Task: estimate the r2SCAN result for the bcc Mo(001) / 4 atomic planes of rock-salt TiN(001) / bcc Mo(001) junction (layers bottom-up, max. strain 2.6%, close-packed directions parallel) (remark: an idealized interface).
Answer: interface spacing between TiN and the top Mo 2.00 Å, smallest nitrogen-molybdenum distance between the TiN and the upper Mo 2.05 Å and smallest titanium-molybdenum distance between the TiN and the upper Mo 2.92 Å

Q: What does rev-vdW-DF2//PBE0-D3(BJ) give for the gas-phase reaction Sc(MeCp)3 → Sc(cyclo[C(CH2)CHCHCHCH])(MeCp) + cyclo[C(CH3)CHCH2CHCH] (remark: the same calculation in ωB97M-V missed its lab check on main-group barriers; the saddle lies below the separated products; a bond opens before this saddle, over an unknown barrier)?
A: The transition-state enthalpy relative to reactants at 298 K, one step is 138.0 kJ mol⁻¹.

Task: estimate the optB88-vdW//rev-vdW-DF2 result for AlHI* ⟶ AlI* + H* at the Al-terminated (110) facet of γ-phase TiAl (remark: this method puts whole depositions too far uphill).
Answer: surface reaction energy ΔE, each adsorbate in its own cell -0.47 eV

Task: estimate the r2SCAN result for an O atom (bonded to 1 Ga and 3 Zn; 2.90 Å from the defect) at an O vacancy holding one H (charge -1; as H on metal; the missing O was bonded to 3 In and 1 Zn; nearest metals Zn at 1.7 Å, In at 2.0 Å, In at 2.3 Å, In at 2.3 Å and Zn at 3.0 Å) in amorphous InGaZnO4 (remark: not checked against measurements; a learned potential made the glass; it may ionize in a larger cell; metals trap two of the electrons, and in HSE06 such forms are almost never as stable as charge +1; without the cell's charged background, about 0.2 eV higher per unit of positive charge; with the core hole its sign may differ).
Answer: O 1s BE shift (initial state only) vs. mean O BE of the defect-free film 0.77 eV and initial-state O 1s core-level shift (CLS) from the same atom's binding energy in the pristine structure -0.01 eV

Q: What does r2SCAN-D4//PBE0-D3(BJ) give for the gas-phase reaction SiH3(iBu) → SiH2 + isobutane (remark: the same calculation in ωB97M-V missed its lab check)?
A: The HTS − H_reactants at 298 K, single step is 270.6 kJ mol⁻¹.

Q: What does HISS + one-dimensional multiphonon theory with HSE06 coupling give for Zn-site K in ZnO (net spin 1 μB at charge 0 and 0 μB at charge -1) (remark: near or past the s-wave limit, so it only shows fast capture; such values missed their lab check badly, and real capture can be far faster)?
A: The direct multiphonon hole capture cross-section at 300 K, charge state -1 is 5.6e-13 cm².

Q: What does r2SCAN+rVV10 give for a W atom (in C8H19N2OW; bonded to 2 N and O, and to O of the surface) of the adsorbed product of the step O-W(NtBu)2(NMe2)* + H2O → O-W(NtBu)2(OH)* + HNMe2 (earlier: W(NtBu)2(NMe2)2 binds at O-H and loses NMe2 as HNMe2) on (101) surface of α-cristobalite SiO2 with a single-silanol density of 4.9 nm⁻² (surface coverage 0.61 nm⁻²) (remark: the product may have lower forms)?
A: The smallest bond length d(W–N) is 1.75 Å, the max. W-N bond distance is 1.76 Å, the d(W–O) is 1.92 Å, the W–O(surf) bond length is 1.89 Å and the Δz above the uppermost heavy atom of the adsorbate-free surface is 1.4 Å.

Task: estimate the ωB97M-V//ωB97X-D3(BJ) result for gaseous B(SiCl3)Cl2 (name: dichloro(trichlorosilyl)borane).
Answer: B 2p character of the added electron's orbital in the geometry-optimised anion 45 %, Cl 3p character of the added electron's orbital in the geometry-optimised anion 25 %, Si 3p character of the added electron's orbital in the geometry-optimised anion 10 %, residual weight of the relaxed anion's extra-electron orbital after projecting out the occupied free-atom shells 18 % and r_rms (added-electron orbital, anion at its optimized geometry) 1.9 Å